MgCdS2 (R-3m) (external pressure of 8 GPa) was studied in HSE06@PBE, where its calculated min. direct gap equals 2.699 eV.
cubic zinc telluride was studied in GW (G₀W₀@PBE), where its calculated min. direct gap equals 1.903 eV. In experiments on it, the band gap is 2.2 eV (cubic, 298 K).
Within HSE06@PBE, Ga3PAsSb (Cm) is found to have a calculated min. direct gap of 1.125 eV.
Within GW (G₀W₀@PBE), Sn2GeSiO8 (Cmm2) is found to have a calculated min. direct gap of 2.710 eV.